DFT results

Q: What does r²SCAN+U give for Ta2MoO6 (P4_2/mnm)?
A: The magnitude of e²qQ/h at the Mo site is 4.70 MHz and the highest zero-field quadrupole resonance frequency of the Mo nuclei is 1.40 MHz.

Q: What does DFT-HSE06 give for CsSc(HPO4)2 (P2_1/c)?
A: The calculated electronic band gap is 7.13 eV.

Task: estimate the DFT-r2SCAN result for the 99Ru Mössbauer parameters of VRuAu (P4/nmm).
Answer: Ru isomer shift relative to Ru metal -0.14 mm/s, eQV_zz(Ru) 0.21 mm/s, Vzz at the Ru nucleus 2.71 ×10²¹ V/m² and quadrupole asymmetry parameter for ruthenium 0.00

Task: estimate the r²SCAN+rVV10 result for MnTaS4 (C2/m).
Answer: plasma frequency 2.40 eV, root-mean-square Fermi velocity 3.90 ×10⁵ m/s, ρ0 × λ 35.4 ×10⁻¹⁶ Ω m², ħω_p,min 1.19 eV, ωp,max 3.25 eV and ρλ product along the best axis 20.0 ×10⁻¹⁶ Ω m²

Task: estimate the r²SCAN+rVV10 result for YTeO3(NO3) (Cmce).
Answer: elastic tensor component C44 20.5 GPa, elastic tensor component C55 36.0 GPa and elastic tensor component C66 10.8 GPa

Task: estimate the DFT-r2SCAN result for Na4Cr3USe8 (R-3m).
Answer: magnetization 0.39 T and spin polarization at EF 100 %

Q: What does DFT-HSE06 give for RbNTeO3F4 (P-1)?
A: The calculated electronic band gap is 5.43 eV.

Task: estimate the DFT-r2SCAN result for Ti3RhAl2C (Fd-3m).
Answer: rigidity modulus 111 GPa, Young's modulus of elasticity 276 GPa, transverse contraction ratio 0.24, D_calc 5.38 g/cc, bulk modulus B 178 GPa and universal anisotropic index 0.00

Task: estimate the DFT-r2SCAN result for Pt2Cu9Au (P4/mmm).
Answer: worst-axis resistivity scaling figure of merit ρ0 × λ 11.6 ×10⁻¹⁶ Ω m²

Task: estimate the r²SCAN+U result for TlPbPuBr6 (P-31c).
Answer: Tl 6s orbital occupancy per atom 2.0, DOS-weighted average of E − E_VBM over occupied Tl 6s states -3.83 eV, Tl 6p orbital occupancy per atom 0.7, Pb 6s orbital occupancy per atom 2.0, DOS-weighted average of E − E_VBM over occupied Pb 6s states -6.73 eV and Pb 6p orbital occupancy per atom 1.3

Q: What does DFT-r2SCAN give for Ta8N (P4_2/mnm)?
A: The density of states at the Fermi level is 0.71 per eV per atom.

Q: What does r²SCAN+rVV10 give for Cs6K3AlBi4 (P6_3/mmc)?
A: The convex hull distance ΔE_hull is 0.0 meV per atom, the crystal binding energy relative to isolated atoms is 2.09 eV atom⁻¹, the D_calc is 4.74 g/cc and the formation enthalpy with spin-orbit coupling is -0.559 eV atom⁻¹.